At the r2SCAN+rVV10 level, a neutral selenium vacancy in InBi3Se6 [#160] shows a net magnetic moment of the vacancy supercell relative to the pristine supercell of 0.00 Bohr magnetons.
At the DFT-r2SCAN level, interstitial nitrogen in Pt3Ge4 [#166] shows an effective volume of one added nitrogen atom of 14.2 Å3 and a change in total magnetization of the cell upon insertion of one N atom of 0.00 Bohr magnetons.
According to r2SCAN, against HSE06's band edges, interstitial chlorine in Bi6Ca4O13 [#38] has a depth of the donor charge transition level from the CBM of 2.60 eV, an acceptor CTL w.r.t. VBM of 1.07 eV and a min(E_T − E_V, E_C − E_T) for the deepest defect level of 1.07 eV.
At the DFT-r2SCAN level, K4OI2 [I4/mmm] shows a magnetic moment of 0.00 μ_B/atom.
At the a hydrogen-like model (on r2SCAN's band mass) level, Cu vacancy in Cu2GeS3 [Imm2] (remark: a hydrogen-like estimate) shows a defect acceptor ionization energy E_A − E_V calculated with HSE06 of 0.04 eV and a HSE06 depth of the defect's deepest level from the nearer band edge of 0.04 eV.
According to a fit to the RPA's screening (on r2SCAN's bands), Sr3(AsO4)2 [R-3m] has a screening wave vector of 1.43 Å⁻¹.
According to DFT-HSE06, SnTe2 (tin ditelluride) [#164] has a calculated E_gap of 0.00 eV.
At the the RPA on formation and cohesion (on r2SCAN's orbitals) level, Ga2Co2Ge [#164] (remark: from ferromagnetic hcp Co) shows a random-phase-approximation (RPA) formation energy of -0.22 eV atom⁻¹.
According to DFT-r2SCAN, ZnCd4Se5 [#160] has a calculated density of 5.48 g/cm^3, an energy relative to competing phases of 18 meV per atom and a cohesive energy of the solid of 2.60 eV atom⁻¹.
According to DFT-r2SCAN, B2 RuTi (221) [#221] has a surface energy per unit area of 3.08 J m-2.
According to a learned potential, on a structure that the potential relaxed and DFT didn't, Hg9Ru9Sc17 [#99] has an equilibrium volume V_0 from ML force field relaxation only (no DFT relaxation) of 18.76 Å3/atom, a MLFF formation energy E_form of the MLFF-optimised structure without DFT re-optimisation of -0.565 eV atom⁻¹ and a ML-potential decomposition energy (negative if stable, structure relaxed by the potential and not by DFT) of 63 meV per atom.
According to RPA, on RPBE's structures, Ir2MoTi3 (010) [#65] (sites: 1) has a RPA adsorption energy of H of -0.84 eV.
At the DFT-r2SCAN level, Pd2RuTa (212) [#123] shows a surface energy per unit area of 2.40 J m-2.
At the DD-RSH-CAM with spin-orbit coupling level, Ag2SiSe3 [#14] shows a calculated E_gap of 2.15 eV.
At the the study of adsorption in HSE06+D4 (starting from r2SCAN's structures) level, monoclinic BiSrO3 (111) (remark: at this coverage) shows an OH adsorption energy (HSE06+D4) of 0.97 eV.
According to DFT-r2SCAN, YPS [#62] has a bulk modulus K of 85 GPa.